Task: estimate the scalar-relativistic r²SCAN result for a neutral Nb atom interacting with a neutral Ir atom in vacuum (lowest-energy state found, with respect to the isolated atoms) (remark: not checked against measurements).
Answer: interatomic potential at 0.35 Å 10577.0 eV, interatomic potential at 0.4 Å 7263.2 eV, interatomic potential at 0.45 Å 5074.2 eV, interatomic potential at 0.5 Å 3585.8 eV, interatomic potential at 0.6 Å 1922.7 eV and interatomic potential at 0.7 Å 1106.7 eV

Q: What does RPBE//rev-vdW-DF2 give for CH₃CCH_ads on ruthenium (10-15) (remark: the same calculation in rev-vdW-DF2 missed its lab check)?
A: The ΔE_ads (negative for stable adsorption) is -2.19 eV and the ΔEf [CH₄(g)/H₂(g) reference] is 2.78 eV.

Task: estimate the ωB97M-V/SMD//B3LYP-D4 with 12 explicit outer waters result for [Fe(NH₃)(H₂O)₅]³⁺(aq) + NH₃(aq) ⇌ [Fe(NH₃)₂(H₂O)₄]³⁺(aq) + H₂O (remark: this method missed its lab check; the method's mean absolute error on like measurements is 1.8 log units).
Answer: log stability constant (log₁₀ K) at 25 °C 4.6 and ΔG°_rxn(25 °C) -26.0 kJ/mol

Q: What does r2SCAN meta-GGA give for a Mo-on-Al substitution in α-Al₂O₃ (remark: the spin is unsure)?
A: The unpaired-spin count for q = +3 is 0.0, the unpaired-spin count for q = +2 is 1, the unpaired-spin count for q = +1 is 2, the unpaired-spin count for q = 0 is 3, the unpaired-spin count for q = -1 is 2 and the unpaired-spin count for q = -2 is 1.

Q: What does r²SCAN+rVV10 give for a free-standing (001) slab of monoclinic (P21/c) HfO₂ with 4 cation layers (bare surfaces) (remark: not checked against measurements)?
A: The distance between cation planes 1 and 2, counting inward from the surface (average of top and bottom faces) is 2.640 Å and the distance between cation planes 2 and 3, counting inward from the surface (average of top and bottom faces) is 2.643 Å.

Task: estimate the r²SCAN+rVV10 result for the etch step (*O)2SiF2 + HF(g) + H2O(g) → (*O)SiF3 + *OH + H2O(g) (HF breaking the Si-O back bond, with H2O as the proton's relay) on amorphous SiO₂ with a surface OH concentration of 4.1 × 10¹⁴ cm⁻² (initial bond lengths at one Si site: Si–F 1.58 and 1.58 Å, Si–O 1.59 and 1.61 Å, cell area 1.45 nm²) (remark: one patch of a glass that a learned potential made; one site of one small amorphous model; the reference surface relaxed to a lower form; the surface is metastable, as it has a lower form).
Answer: Si-F distance of the newly formed bond in the product 1.58 Å and O-H distance of the newly formed bond in the product 0.96 Å

Task: estimate the rev-vdW-DF2 result for SiCl2I adsorbed on Mo/Si-terminated tetragonal MoSi2(110).
Answer: adsorbate net charge from Bader charge analysis -0.58 e, ΔΦ (after minus before adsorption) at one adsorbate per 1.25 nm² 0.45 eV and largest harmonic frequency of the adsorbed species 505 cm-1

Task: estimate the r²SCAN-D4//ωB97X-D3(BJ) result for electron-impact ion-pair formation from gas-phase WO₂(OH) yielding WO₂⁺ and OH⁻ (remark: not checked against measurements).
Answer: thermochemical reaction threshold ΔE(0 K) 12.42 eV